According to HSE12s, Cu substituting for Ru (site 1 of 4) in Ru7Ir3 (P-6m2) (4.76% Cu) has an average DOS within approximately ±0.4 eV of the Fermi level of 0.691 states/eV per atom.
According to rSCAN, MgPtPdGe (F4̄3m) has an average DOS within approximately ±0.4 eV of the Fermi level of 0.429 states/eV per atom.
According to r²SCAN, Ga substituting for Co in Mg2FeCo3 (R-3m) (1 in 12) has an average DOS within approximately ±0.4 eV of the Fermi level of 0.645 states/eV per atom, a spin polarisation near the Fermi level of -47.08 % and a largest atomic spin magnetic moment of 2.721 μ_B.
According to PBEsol, Cd substituting for Al in Zr2InAl (I4/mmm) (1 in 8) has an average DOS within approximately ±0.4 eV of the Fermi level of 0.698 states/eV per atom.
According to HSE06, palladium on the silver site in Sc₅Co₂Ag (Fmmm) (site fraction 1/4) has an average DOS within approximately ±0.4 eV of the Fermi level of 0.711 states/eV per atom.
According to WC, Rh4InSn6 (I-42m) has an average DOS within approximately ±0.4 eV of the Fermi level of 0.382 states/eV per atom.
At the r²SCAN+SOC level, neutral antisite titanium on the gallium sublattice in TiRhPdGa (I4̄m2) (32 atoms/cell) (remark: doubtful: the average over energy may be far from the value at the Fermi level itself, and can even change the other way) shows an average DOS within approximately ±0.4 eV of the Fermi level of 0.517 states/eV per atom.
According to r²SCAN, a neutral palladium vacancy defect in VPt₆Pd (P4/mmm) (32 atoms/cell) has an average DOS within approximately ±0.4 eV of the Fermi level of 1.020 states/eV per atom.